Simulation summary

PdPtTe2 in P-3m1 by PBEsol => Debye temperature ΘD from the average sound velocity 175.4 K